ZnBi2 [P-3m1] by vdW-DF2 -> elastic stiffness c33 29.11 GPa, elastic stiffness c44 8.37 GPa, Poisson's ratio (Hill) 0.283, speed of sound (longitudinal, polycrystalline) 2.107 km s⁻¹, polycrystalline transverse sound velocity 1.159 km s⁻¹, θD from elastic constants 118.7 K